VMn3Te8, Ga incorporated on the Mn sublattice (Ga_{Mn}) in a sheet, 1 of 9 replaced by PBEsol -> energy of substitution 0.36 eV
Ni3Cu7 [C2/m, monoclinic] by PBEsol -> lowest zone-centre optic mode frequency (negative when imaginary) 105.3 cm-1
Mn2FeGa(110) surface [Fm-3m, cubic], 8.2 Å slab by rVV10 -> net magnetization 1.74 μ_B/atom
Hf2ZrS4Se2 [P3m1, trigonal], Br incorporated on the Se sublattice (Br_{Se}) (next to 3 Hf), 1 of 8 replaced by rVV10 (remark: doubtful) -> total magnetization of the cell 0.214 μB, maximum spin magnetic moment on a single atom 0.025 μB
MnCo2Sn [Fm-3m] by BEEF-vdW -> N(E) within ~0.4 eV of EF 0.454 states/eV per atom, spin polarization near the Fermi level 43.06 %, maximum spin magnetic moment on a single atom 3.204 μB; vs observed: ordered moment = 3.6 μB (L2_1, for Mn)
dizirconium carbide(11-20) surface [R-3m, rhombohedral], 8.3 Å slab by LDA -> N(E) within ~0.2 eV of EF 0.887 states/eV per atom
Mn2FeSn(110) surface [F-43m, cubic], 4.2 Å slab by LDA -> net magnetization 2.65 μ_B/atom
magnesium cyanamide(11-20) surface [R-3m, rhombohedral], 6.5 Å slab by r2SCAN -> EA 1.58 eV
TaRh3 [P63/mmc, hexagonal] by HSE06 -> N(E) within ~0.4 eV of EF 0.384 states/eV per atom
La8SnBi4Te3 [R-3m, rhombohedral], Sb incorporated on the Bi sublattice (Sb_{Bi}) (site 1 of 2), 1 of 8 replaced by vdW-DF3-opt1 (remark: doubtful: it includes the strain energy of another functional's geometry) -> energy of substitution -0.37 eV
Sr3Mg4Au4 [Immm, orthorhombic], neutral Mg antisite on the Sr site (Mg_{Sr}) (14-fold site), 33-atom host supercell, chemical potentials taken from the elemental phases by r2SCAN+SOC (remark: doubtful: it includes the strain energy of another functional's geometry) -> defect formation enthalpy ΔHf 1.52 eV
LaNiRuGe2(100) surface [I-4m2, tetragonal], 12.2 Å slab by LDA -> work function Φ 3.96 eV
MgZn2O3(010) surface [Cc, monoclinic], 4.8 Å slab by HSE06 -> ⟨dNN⟩ 1.891 Å, film thickness t from the outermost nuclear positions 3.193 Å, minimum distance between any two atoms 1.849 Å
Ba2MgP2(100) surface [Cmc21, orthorhombic], 6.6 Å slab by PBEsol -> EA 3.04 eV
HfPt2S6 [R-3], Zr substituting for Hf, 1 in 4 by r2SCAN+D3(BJ) -> cell parameter a 6.060 Å, lattice constant c 17.29 Å, average bond length at the dopant site (6 nearest neighbors) 2.566 Å, relative change in volume per atom 0.054 %
Ta5Ga3 [I4/mcm], (101) surface, 11.3 Å film by r2SCAN -> surface energy γ 2.39 J m⁻²
Nb3CoC4 [Pm-3m, cubic] by PBEsol+SOC -> net magnetization 0.03 μ_B/atom
Nb4Cu3 [Cmmm, orthorhombic], Pt incorporated on the Cu sublattice (Pt_{Cu}), 1 of 12 replaced by HSE06 -> energy of substitution -1.79 eV
Pb5SnS2Te4 [Pm, monoclinic], Na incorporated on the Pb sublattice (Na_{Pb}) (site 3 of 5), 1 of 10 replaced by r2SCAN -> cell parameter a 7.729 Å, cell length b 4.416 Å, lattice constant c 11.05 Å, average bond length at the dopant site (6 nearest neighbors) 3.147 Å, relative change in volume per atom -1.649 %
Fe3As(0001) surface [P63/mmc, hexagonal], 8.4 Å slab by PBEsol -> work function Φ 4.66 eV
nickel metavanadate [Amm2, orthorhombic] by mBEEF (remark: doubtful: it includes the strain energy of another functional's geometry) -> ΔEf -2.18 eV per atom
Ir5RhAl6(010) surface [Cmmm, orthorhombic], 12.7 Å slab by PBEsol -> work function Φ 5.11 eV
ScGaN2(10-10) surface [R-3m, rhombohedral], 5.4 Å slab by HSE06 -> computed lowest direct band-gap energy E_dir 1.820 eV
CuCd2GaTe4 [I-42m, tetragonal], neutral missing Cd atom (V_{Cd}), 32-atom host supercell by r2SCAN -> computed largest gap near EF 0.881 eV, computed occupied-unoccupied gap 0.000 eV